First-principles data

GGA-PBEsol run on Ba₂TiO₃H (space group #71) finished: incompressibility = 98 GPa
r²SCAN run on TaNbInC (space group P-3m1) finished: incompressibility = 176 GPa
MACE-MPA-0 (machine-learned potential) run on CsErTe₂ (space group #166) finished: incompressibility = 26 GPa
PET-OMat-S (machine-learned potential) run on In3GaBP5 (space group R3m) finished: incompressibility = 67 GPa
r²SCAN run on CoPd₇ (space group #225), cell parameters taken from CoFe₇ finished: incompressibility = 481 GPa
GGA-PBEsol run on LaAgZn₂ (space group #225) finished: incompressibility = 74 GPa
PET-MAD-S 1.6 (machine-learned potential) run on Sn₂Cd₂SeTe₃ (space group #12) finished: incompressibility = 45 GPa
SevenNet-l3i5 (machine-learned potential) run on Y2Ag5Si2 (space group P4/mmm), on the lattice of Y2Pd5Si2 finished: incompressibility = 130 GPa
MACE-MPA-0 (machine-learned potential) run on Ni₁₀Au₂In₃Bi (space group #47) finished: incompressibility = 136 GPa
PET-OMat-S (machine-learned potential) run on CoAu2Sn2 (space group P3m1) (remark: doubtful: it relaxed to a cell whose proportions differ from the given one's by over 8%) finished: incompressibility = 69 GPa
GGA-PBEsol run on Pd₂MnGa (space group #225) finished: incompressibility = 170 GPa
HSE run on Au4SnSb (space group P4mm) finished: incompressibility = 97 GPa